{"compound": "V", "space_group": "Im-3m", "system": "(110) top surface, current along [1-11], single crystal with fully diffuse surfaces", "method": "r2SCAN + a Boltzmann size-effect model", "remark": "the mean free path is too short for Boltzmann transport to be reliable", "295 K resistivity of a 5 nm-thick film [μΩ-cm]": 32.4, "295 K resistivity of a 10 nm-thick film [μΩ-cm]": 30.9, "295 K resistivity of a 20 nm-thick film [μΩ-cm]": 30.2}
{"compound": "ZnGaInO4", "space_group": "P2/m", "system": "Re replacing Ga (Re_Ga), with its cations ordered, net spin 1 μB at charge +3 and 2 μB at charge +2", "method": "HISS", "remark": "such values missed their lab check", "Franck–Condon energy EFC in final charge state +3, from the ground-state geometry of initial charge state +2 [eV]": 1.09, "Huang–Rhys factor S for relaxation in charge state +3 from the geometry of charge state +2": 25, "effective phonon frequency ħΩ for charge state +3 in the +3/+2 configuration coordinate diagram [meV]": 40, "Franck–Condon energy EFC in final charge state +2, from the ground-state geometry of initial charge state +3 [eV]": 1.14, "Huang–Rhys factor S for relaxation in charge state +2 from the geometry of charge state +3": 26, "effective phonon frequency ħΩ for charge state +2 in the +3/+2 configuration coordinate diagram [meV]": 39}
{"compound": "the gas-phase reaction RhH(CO)4 → RhH(CO)3 + CO", "method": "a collision-limit estimate on ωB97M-V//PBE0-D3(BJ) with Lindemann falloff", "remark": "not checked against measurements", "log10(k_max / s⁻¹) at 300 °C in 100 Pa N2, with k_max an upper bound on the rate constant": 6.5}
{"compound": "gas-phase dissociative attachment (e + Ni(CO)3(N2) → CO + Ni(CO)2(N2)⁻)", "method": "r2SCAN-D4//ωB97X-D3(BJ)", "remark": "not checked against measurements; the double hybrid and the other functionals disagree", "0 K thermochemical threshold energy [eV]": 0.05}
{"compound": "Ru", "space_group": "P6_3/mmc", "system": "F at a vacancy trap site, F next to 3 Ru", "method": "r²SCAN", "remark": "not checked against measurements", "interstitial F–vacancy binding energy without zero-point correction (positive = attractive) [eV]": 4.25, "interstitial F–vacancy binding energy including zero-point energy (positive = attractive) [eV]": 4.30}
{"compound": "Al3Ta", "space_group": "I4/mmm", "system": "Al vacancy, site of multiplicity 4 and symmetry -4m2, D022 structure", "method": "PBEsol + dilute-defect thermodynamics", "remark": "the same calculation in r2SCAN missed its lab check on diffusion in compounds", "effective formation energy at 300 °C in the stoichiometric crystal [eV]": 2.05, "Arrhenius formation energy at 300 °C in Al-rich material (0.2 at.% excess Al) [eV]": 2.48, "Arrhenius formation energy at 300 °C in Ta-rich material (0.2 at.% excess Ta) [eV]": 1.73}
{"compound": "unsupported 8-cation-layer HfO2 (011) slab cleaved from the centrosymmetric orthorhombic Pbcn phase", "system": "indexed on a 4.9 × 5.7 × 5.2 Å cell, bare", "method": "r2SCAN+rVV10", "remark": "the same calculation in HSE06 missed its lab check; the k-mesh can miss a band edge", "depth of the bulk valence band maximum below the average of the two surface vacuum levels [eV]": 8.02}
{"compound": "a-In-Ga-O (cation ratio In:Ga = 2:1)", "system": "In atom (neighbours O at 2.09, 2.12, 2.17, 2.18, 2.19 and 2.26 Å; nearest metal Ga at 2.87 Å; 2.56 Å from the defect) at interstitial H (charge +1; as a hydroxyl; nearest metals In at 2.6 Å, In at 2.6 Å, In at 2.9 Å, In at 3.2 Å and Ga at 3.4 Å)", "method": "r²SCAN", "remark": "not checked against measurements; a learned potential made the glass; without the cell's charged background, about 0.2 eV higher per unit of positive charge; with the core hole its sign may differ", "initial-state chemical shift of the In 1s binding energy from its mean in the defect-free film [eV]": -0.27, "initial-state ΔBE(In 1s) vs. the same atom without the defect [eV]": 0.31}
{"compound": "anatase TiO2 with 2 Al for Ti and 1 Mo for Ti in 8 formula units", "system": "lowest arrangement found, stress-free, space group Cm", "method": "r2SCAN+rVV10", "remark": "not checked against measurements", "shortest lattice parameter [Å]": 3.738, "second-largest lattice parameter [Å]": 3.751, "longest lattice parameter [Å]": 9.442, "V per formula unit [Å3]": 33.09, "greatest distance of any atom from its ideal site [Å]": 0.13}
{"compound": "a-In-Zn-O (cation ratio In:Zn = 1:1)", "system": "In atom (bonded to 5 O; to 6 O without the defect; 2.38 Å from the defect) at an O vacancy holding one H (charge +1; as H on metal; the missing O was bonded to 4 In; nearest metals In at 2.1 Å, In at 2.1 Å, In at 2.4 Å, In at 2.5 Å and In at 3.6 Å)", "method": "r²SCAN", "remark": "not checked against measurements; a learned potential made the glass; without the cell's charged background, about 0.2 eV higher per unit of positive charge; with the core hole its sign may differ", "initial-state chemical shift of the In 1s binding energy from its mean in the defect-free film [eV]": -0.48, "initial-state ΔBE(In 1s) vs. the same atom without the defect [eV]": 0.35}
{"compound": "Ruddlesden-Popper Sr5Ti4O13", "system": "(001) film at -0.5% biaxial strain, space group Ccce", "method": "r2SCAN+rVV10", "remark": "not checked against measurements", "theoretical bandgap [eV]": 2.3}
{"compound": "Al in place of Hf paired with a vacancy of O at the 180° domain wall on (010) in polar orthorhombic (Pca21) Hf0.5Zr0.5O2", "system": "with the tetragonal pattern kept and the polar layers in register, cations ordered in planes that alternate along c, charge +1, defect at (0, 0, 0) and (-0.25, -0.25, -0.25) of the non-polar parent's cell, 3-fold O site, one defect per 53 Å² of wall, wall moving with oxygen staying in its cation tetrahedron", "method": "LDA on r2SCAN+rVV10 geometries", "remark": "not checked against measurements", "DW migration barrier, defect-free, same wall area [eV]": 0.080}
{"compound": "zinc-blende SiGe", "space_group": "F-43m", "system": "interstitial Si, an ordered alloy, net spin 0 μB at charge +2 and 1 μB at charge +1", "method": "DD-r2SCAN", "remark": "it has rearranged away from the named sites; one charge is never the lowest (negative U); one vibration describes it poorly; such barriers missed their lab check, and real ones can be far lower", "Eb,p (classical, CC diagram, q = +1 before capture) [eV]": 0.02}
{"compound": "gas-phase dissociative electron attachment e⁻ + BHMe2 → BHMe⁻ + CH3", "method": "CCSD(T)//ωB97X-D3(BJ)", "remark": "not checked against measurements", "0 K thermochemical threshold energy [eV]": 4.34}
{"compound": "P-doped 3C-SiC (F-43m) with 6.25% of the Si sites substituted (3.0×10²¹ cm⁻³)", "system": "periodic array of neutral dopants, at the undoped r2SCAN lattice, no spin-orbit coupling", "method": "LAK on r2SCAN geometries", "remark": "the same calculation in HSE06 missed its lab check", "EF − EV [eV]": 2.978, "electron Drude effective mass [m0]": 0.429, "unscreened plasma frequency [eV]": 3.12}
{"compound": "the gas-phase reaction Al(CH3)3 + SiCl(OSiH3)3 → Al(CH3)2Cl + Si(CH3)(OSiH3)3", "system": "second reactant: a molecular model of a chloride; surface modeled: silica", "method": "PBE0-D3(BJ)//ωB97X-D3(BJ)", "remark": "not checked against measurements", "enthalpy change of the reaction at 298 K [kJ/mol]": -83.0}
{"compound": "C_i in the Mo(110)/a-Al2O3/Mo(110) stack with 6.2 excess O per nm²", "system": "in the electrode's outer plane at interface 1, 8.9×10¹³ per cm²", "method": "LAK", "remark": "one site in one model; only its sign was checked against measurements", "electron barrier shift (positive for an increase in effective work function) [eV]": 0.17}
{"compound": "O vacancy in the vicinity of the a-In3GaZn2O8/a-HfO2 interface", "system": "2.5 Å into the amorphous In3GaZn2O8 from interface 1, at a site bonded to 3 In + 1 Zn, Fermi level at the VBM of amorphous In3GaZn2O8, against O2 molecules", "method": "HISS", "remark": "one site in one model; not checked against measurements", "defect formation energy in charge state +1 [eV]": 1.04, "defect formation energy in charge state 0 [eV]": 3.72}
{"compound": "GaN (wurtzite), Zn content 16.7% and Hf content 16.7% of cation sites", "system": "(0001) film at 0% biaxial strain, one quasi-random Ga32Zn8Hf8N48 cell", "method": "PBEsol", "remark": "not checked against measurements", "static k value perpendicular to the c-axis at fixed strain": 11.40, "static k value along c at fixed strain": 14.25}
{"compound": "B4 ZnO", "system": "Co interstitial (Co_i), with the pure elements as reservoirs", "method": "HSE06", "remark": "a lower state may be missing; a hybrid suits this metal reservoir poorly; not checked against measurements", "defect formation energy at mid-gap [eV]": 0.73, "defect charge state q (EF at midgap) [e]": 2, "E_f(q = +2, EF = E_VBM) [eV]": -1.82, "E_f(q = +1, EF = E_VBM) [eV]": 0.54}
{"compound": "a stack of monoclinic HfO2(001) between TaC(001) electrodes", "system": "interface 2", "method": "r²SCAN", "remark": "one small model of the interface; the same calculation in HSE06 failed its lab check on electron barriers", "valence band offset between the electrode Fermi level and the oxide VBM [eV]": 3.90}
{"compound": "the gas-phase ion-pair formation e⁻ + ZrCl3(Me-amd) → ZrCl3⁺ + Me-amd⁻ + e⁻", "system": "Me-amd: N,N'-dimethylacetamidinato", "method": "ωB97M-V//ωB97X-D3(BJ)", "remark": "not checked against measurements", "0 K thermochemical threshold energy [eV]": 10.93}
{"compound": "Zn2CaSi2", "space_group": "I4/mmm", "system": "r2SCAN structure", "method": "LAK + Boltzmann transport with a constant relaxation time", "remark": "the same calculation in r2SCAN missed its lab check on Hall coefficients for a constant mean free path; a component's sign depends on the scattering that is assumed", "ordinary RH at 295 K (H ∥ a, low-field limit, negative if electron-like) [×10⁻¹⁰ m³/C]": 7.42, "weak-field ordinary Hall constant at 295 K for a c-axis field (positive if hole-like) [×10⁻¹⁰ m³/C]": 1.86, "295 K ordinary Hall coeff. (low field, avg. over directions, − for electrons, + for holes) [×10⁻¹⁰ m³/C]": 5.57}
{"compound": "the aqueous reaction H2O + SiH(OH)(SiH3)2 → SiH(OH)2(SiH3) + SiH4", "system": "undissociated molecules at 1 mol/L in pure water, no explicit solvent", "method": "DLPNO-CCSD(T)/CBS//B3LYP-D4 plus ωB97M-V/SMD solvation", "remark": "checked against only a few measurements", "ΔrG(25 °C) [kJ/mol]": -104.3}